First-principles data

r2SCAN predicts that AgY in Pnma has a bare Drude plasma energy of 2.98 eV, a lowest principal unscreened plasma frequency of 2.40 eV, a lowest-energy plasmon of 11.22 eV, a Q_LSP (−ε′/ε″) at 633 nm of 0.61, a solar absorptance of an opaque sample of 40 % and a visible light transmission (VLT) through a 10 nm film of 41 %. r2SCAN+rVV10 gives C30H26CuN4O4 in P-1 a C 2p PDOS per atom integrated over occupied states of 2.8, a mean energy of the filled carbon 2p states measured from the valence band edge of -4.94 eV, an O 2p PDOS per atom integrated over occupied states of 4.7 and a mean energy of the filled oxygen 2p states measured from the valence band edge of -3.57 eV. r2SCAN+rVV10 gives C₁₄H₁₆N₆O₂ in Cc a valence-band hole effective mass at an angle of 18° to the reciprocal axis c* of 7.2 m₀, a m* of holes at 18° from the a-axis of 13 m₀ and a hole eff. mass (b direction) of 19 m₀. r2SCAN+rVV10 predicts that C₁₂H₁₂HgI₂N₂ in P-1 has a m_e* (DOS) of 5.7 m₀, an effective density of states at the conduction band edge at 300 K of 3.4e+20 cm⁻³, an energy difference between the first and second conduction bands of 0.22 eV, an effective mass of holes of 7.8 m₀, a hole DOS mass m_dh of 6.0 m₀ and an effective density of states in the valence band at 300 K of 3.7e+20 cm⁻³. r2SCAN predicts that Sc6PdIn2 in P-62m has an electronic DOS at the Fermi energy of 0.67 per eV per atom. r2SCAN gives WB₂ in R-3m an enthalpy of formation of -0.35 eV per atom. r2SCAN predicts that Co4Al11 in P-1 has a worst-axis ρ_0λ of 34.3 ×10⁻¹⁶ Ω m². r2SCAN gives C₁₁H₈BrN₃O in P-1 a non-SOC r2SCAN band gap of 2.34 eV.